dissociative electron attachment to gas-phase TiOCl$_{2}$ yielding Cl⁻ and TiOCl by B2GP-PLYP-D3(BJ)//ωB97X-D3(BJ) (remark: not checked against measurements) → thermochemical threshold at 0 K 1.23 eV
the gas-phase dissociative electron attachment e⁻ + InMe2Br → InMe2 + Br⁻ by r2SCAN-D4//ωB97X-D3(BJ) (remark: not checked against measurements) → thermochemical threshold at 0 K 0.47 eV
the gas-phase ion-pair formation e⁻ + AlBr2I → AlBrI⁺ + Br⁻ + e⁻ by ωB97M-V//ωB97X-D3(BJ) (remark: not checked against measurements) → thermochemical threshold at 0 K 8.20 eV
gas-phase DEA pathway of MgH(NH$_{2}$) with MgH⁻ as the ionic fragment and NH$_{2}$ as the neutral fragment by B2GP-PLYP-D3(BJ)//ωB97X-D3(BJ) (remark: not checked against measurements) → thermochemical threshold at 0 K 2.88 eV
the gas-phase dissociative ionization e⁻ + BMe2(OMe) → BMe(OMe) + CH3⁺ + 2 e⁻ by CCSD(T)//ωB97X-D3(BJ) (remark: not checked against measurements) → thermochemical threshold at 0 K 14.15 eV
dissociative electron ionisation of isolated Al(PH$_{3}$) (products: Al⁺, PH$_{3}$, 2 e⁻) by r2SCAN-D4//ωB97X-D3(BJ) (remark: not checked against measurements) → thermochemical threshold at 0 K 6.62 eV
the gas-phase dissociative ionization e⁻ + SnCpCl3 → SnCl3⁺ + Cp + 2 e⁻ by B2GP-PLYP-D3(BJ)//ωB97X-D3(BJ) (remark: not checked against measurements) → thermochemical threshold at 0 K 11.01 eV
the gas-phase dissociative electron attachment e⁻ + AlH2(CF3) → AlH2⁻ + CF3 by CCSD(T)//ωB97X-D3(BJ) (remark: not checked against measurements) → thermochemical threshold at 0 K 2.31 eV
gas-phase dissociative ionization e⁻ + WEtF5 → WEtF4⁺ + F + 2 e⁻ by r2SCAN-D4//ωB97X-D3(BJ) (remark: not checked against measurements) → thermochemical threshold at 0 K 12.51 eV
As(CF$_{3}$)$_{2}$⁻ + CF$_{3}$⁺ ion-pair channel of gas-phase As(CF$_{3}$)$_{3}$ under electron impact by B2GP-PLYP-D3(BJ)//ωB97X-D3(BJ) (remark: not checked against measurements) → thermochemical threshold at 0 K 9.04 eV
gas-phase dissociative electron attachment e⁻ + AlMe3(C2H4) → AlMe2(C2H4) + CH3⁻ by PBE0-D3(BJ)//ωB97X-D3(BJ) (remark: not checked against measurements) → thermochemical threshold at 0 K 2.55 eV
CH$_{2}$SH⁺ + CH$_{2}$SH + 2e⁻ channel in electron ionization of gaseous HSCH$_{2}$CH$_{2}$SH, parent molecule: 1,2-ethanedithiol by r2SCAN-D4//ωB97X-D3(BJ) (remark: not checked against measurements) → thermochemical threshold at 0 K 10.63 eV
gas-phase dissociative ionization e⁻ + GaMe(iPr) → Ga(iPr) + CH3⁺ + 2 e⁻ by PBE0-D3(BJ)//ωB97X-D3(BJ) (remark: not checked against measurements) → thermochemical threshold at 0 K 11.49 eV
gas-phase dissociative ionization e⁻ + ZrF4(PMe3) → ZrF4⁺ + PMe3 + 2 e⁻ by ωB97M-V//ωB97X-D3(BJ) (remark: not checked against measurements) → thermochemical threshold at 0 K 14.63 eV
gas-phase dissociative ionization e⁻ + Si(iBu)Cl2 → Si(iBu)Cl + Cl⁺ + 2 e⁻ by PBE0-D3(BJ)//ωB97X-D3(BJ) (remark: not checked against measurements) → thermochemical threshold at 0 K 16.55 eV
the gas-phase dissociative ionization e⁻ + IrCp(C2H4)(CO) → Ir(C2H4)(CO) + Cp⁺ + 2 e⁻ by ωB97M-V//ωB97X-D3(BJ) (remark: not checked against measurements) → thermochemical threshold at 0 K 12.40 eV
the gas-phase dissociative electron attachment e⁻ + RuOI → RuI + O⁻ by CCSD(T)//ωB97X-D3(BJ) (remark: not checked against measurements; some of this molecule's thresholds have a large triples correction; a ground state's spin is unsure) → thermochemical threshold at 0 K 3.39 eV
gas-phase DEA pathway of Si(NH$_{2}$)$_{4}$ with Si(NH$_{2}$)$_{3}$⁻ as the ionic fragment and NH$_{2}$ as the neutral fragment by CCSD(T)//ωB97X-D3(BJ) (remark: not checked against measurements) → thermochemical threshold at 0 K 4.08 eV
gas-phase dissociative electron attachment e⁻ + AuMe(PH3) → Au(PH3)⁻ + CH3 by B2GP-PLYP-D3(BJ)//ωB97X-D3(BJ) (remark: not checked against measurements) → thermochemical threshold at 0 K 1.74 eV
CrOI$_{2}$ + O⁺ + 2e⁻ channel in the electron ionization of gas-phase CrO$_{2}$I$_{2}$ by CCSD(T)//ωB97X-D3(BJ) (remark: not checked against measurements; some of this molecule's thresholds have a large triples correction; spin-contaminated) → thermochemical threshold at 0 K 18.19 eV
gas-phase dissociative electron attachment e⁻ + ZnEt(NHtBu) → ZnEt⁻ + NHtBu by ωB97M-V//ωB97X-D3(BJ) (remark: not checked against measurements) → thermochemical threshold at 0 K 2.55 eV
the gas-phase dissociative electron attachment e⁻ + CHF2CHF → CHF2CH + F⁻, parent molecule: 1,2,2-trifluoroethyl radical by r2SCAN-D4//ωB97X-D3(BJ) (remark: not checked against measurements) → thermochemical threshold at 0 K 1.83 eV
ion-pair production in the gas phase (e + Si(NH$_{2}$)$_{2}$ → Si(NH$_{2}$)⁺ + NH$_{2}$⁻ + e) by ωB97M-V//ωB97X-D3(BJ) (remark: not checked against measurements) → thermochemical threshold at 0 K 10.30 eV
the gas-phase dissociative ionization e⁻ + WO2Cl2 → WOCl2⁺ + O + 2 e⁻ by CCSD(T)//ωB97X-D3(BJ) (remark: not checked against measurements; some of this molecule's thresholds have a large triples correction) → thermochemical threshold at 0 K 15.79 eV